DFT results

Mg2FeO3 [Cm] by HSE06 -> calculated band gap 3.4 eV
Sr4SnI4 [C2/m] by HSE06 -> calculated band gap 0.7 eV
orthorhombic Zr₂Co₃ [Immm] by r²SCAN -> calculated band gap 0.0 eV
monoclinic C₁₄H₁₄MnN₁₀ [P2₁/c] by HSE06 -> calculated band gap 1.9 eV
rhombohedral Sr₃Pt₂ [R-3] by r²SCAN -> calculated band gap 0.0 eV
orthorhombic La₃O₂N [Fddd] by HSE06 -> calculated band gap 0.0 eV
monoclinic Sr₃Al₂Sb₄ [C2/m] by HSE06 -> calculated band gap 0.0 eV
tetragonal La₂CrNi₃As₄ [P-4m2] by HSE06 -> calculated band gap 0.0 eV
monoclinic IrBrF₂ [C2/m] by r2SCAN+rVV10 -> calculated band gap 1.5 eV
monoclinic PaNpZr₂N₄ [P2/m] by r²SCAN -> calculated band gap 0.0 eV
Pt2HfIn [P63/mmc] by r²SCAN -> calculated band gap 0.0 eV
triclinic CaVO₃ [P-1] by HSE06 -> calculated band gap 2.9 eV